DFT results

Compound, Symmetry, Functional, Distance to the next valence band [eV]
HgPbK2O4, P2/m, r2SCAN, 0.35
In2BiCsCl6, R3, r2SCAN+rVV10, 0.30
ZrSc3Ag3Se8, R-3m, r2SCAN, 0.00
ZnPbP2O7, P21/c, r2SCAN, 0.00
ReSrO4Cl, C2/m, r2SCAN, 0.20
ErP3O9, Cc, r2SCAN, 0.00
MoNa2O2F4, P21/c, r2SCAN, 0.00
GaLiNa2F6, P21/c, r2SCAN, 0.00